Within DFT-r2SCAN, Al₅NAs₄ (Imm2, no. 44) is found to have an enthalpy of formation of -0.6 eV per atom.
Within DFT-HSE06, SrTbZn2Ga2 (P-3m1) is found to have a lowest q = 0 optical phonon frequency ν_opt (minus sign if imaginary) of 80.91 cm-1.
TiMnRhPb (F4̄3m, no. 216) was studied in DFT (LDA) (remark: without LO-TO splitting), where its maximum zone-center phonon frequency (no LO-TO splitting) equals 223 cm-1.
MgY₂N (P6₃/mmc, no. 194) was studied in PET-OMat-S (machine-learned potential), where its lowest q = 0 optical phonon frequency ν_opt (minus sign if imaginary) equals 26.02 cm-1.
ordered CdS₀.₂Te₀.₈ (R3m, no. 160) was studied in DD-r2SCANH, where its theoretical E_g^dir equals 1.424 eV.
ordered Mg₀.₇₅Zn₀.₂₅O (P6̄m2, no. 187) (+3% uniaxial deformation along [112̄0]) was studied in DFT-HSE06, where its theoretical E_g^dir equals 4.450 eV.
AlB₃NAs₃ (Pm, no. 6) was studied in DFT-r2SCAN (remark: without LO-TO splitting), where its maximum zone-center phonon frequency (no LO-TO splitting) equals 929 cm-1.
Within PET-OMat-S (machine-learned potential), LiAgGa2Te4 (I-4) (+3.6% uniaxial strain along [110]) (remark: without LO-TO splitting) is found to have a maximum zone-center phonon frequency (no LO-TO splitting) of 291 cm-1.
Within DFT-HSE06, Sn₃Cd₂HgTe₆ (P3m1, no. 156) is found to have an enthalpy of formation of -0.2 eV per atom.
Ga₃Al₂PAs₄ (R3m, no. 160) (-2.4% uniaxial deformation along [112̄0]) was studied in DFT-HSE06, where its cell parameter a equals 3.985 angstrom, its c equals 49.04 angstrom, its theoretical density equals 4.457 g/cm^3, its avg. NN distance r_NN equals 2.414 angstrom, its minimum first-shell coordination distance d_min of Al equals 2.429 angstrom and its largest Al–ligand distance in the first coordination shell equals 2.460 angstrom.
Within DFT-r2SCAN, BaAu2HfSe3S (P1) is found to have a static dielectric constant κ of 13.
Within DFT-PBEsol, Ta3Ga (Pm-3n) is found to have an atomic volume of 17 Å³ per atom.
Nb₂WTiC₄ (Cm, no. 8) was studied in DFT-PBEsol, where its enthalpy of formation equals -0.2 eV per atom.
ZrTi3Ge2 (I4mm) was studied in DFT-HSE06, where its theoretical bandgap energy equals 0.0 eV.
Al4CO4 (Cmc21) (+2% uniaxial strain along [010], other dimensions held) was studied in DD-RSH-CAM, where its theoretical E_g^dir equals 6.734 eV.
Within HSE06+D3, Bi₄Sb₂S₃ (P3̄m1, no. 164) (remark: without LO-TO splitting) is found to have a maximum zone-center phonon frequency (no LO-TO splitting) of 231 cm-1.